{"compound": "orthorhombic lead fluoride", "system": "(010) surface, 5.8 Å thick", "method": "DFT (PBEsol)", "CBM depth below vacuum [eV]": 1.8}
{"compound": "NaBiSe2", "space_group": "Fd-3m, no. 227", "system": "(001) surface, 12.1 Å thick", "method": "HSE06@PBE", "CBM depth below vacuum [eV]": 3.3}